DFT results

MoCrO4 (C2/m); r2SCAN+U; E_form -2.1 eV atom⁻¹
Be3ZnTe4 (P-43m); r2SCAN; E_form -0.5 eV atom⁻¹
CuNaTe (P4/nmm); HSE06+D3; E_form -0.7 eV atom⁻¹
Pt5MgAs (P4/mmm); r2SCAN; E_form -0.5 eV atom⁻¹
Nd4SbTe3 (I4/mmm); r2SCAN+rVV10; E_form -1.7 eV atom⁻¹
RaMn2P2 (I4/mmm); r2SCAN; E_form -1.0 eV atom⁻¹
Sr2LaFe2O7 (I4/mmm); r2SCAN+U; E_form -2.6 eV atom⁻¹
Ga4NiEr (Cmcm); PBEsol; E_form -0.6 eV atom⁻¹
Tb4Zn3Al (Pmmm); r2SCAN; E_form -0.4 eV atom⁻¹
Ga2Mg2Se4S (P-3m1); vdW-DF3-opt2; E_form -0.9 eV atom⁻¹
stannane (C2/c); optB86b-vdW; E_form 0.3 eV atom⁻¹
In2CuLiSe4 (I-4); r2SCAN; E_form -0.8 eV atom⁻¹
ordered Hf0.125Ti0.875N (Fm-3m); r2SCAN; E_form -1.9 eV atom⁻¹
In4Ba5Te4S7 (Imm2); r2SCAN; E_form -1.6 eV atom⁻¹
Nd3SbO3 (C2/m); r2SCAN+rVV10; E_form -3.0 eV atom⁻¹
6H-barium titanate; r2SCAN; E_form -3.4 eV atom⁻¹; vs observed: BaTiO3 (α): formation enthalpy -1651.8 kJ/mol (298 K)